compound	space group	functional	remark	direction-averaged hole mass mh (harmonic mean) [m_0]
AgInOS	P21/c	GAM	doubtful: the gap is so narrow that the bands may be inverted	1.831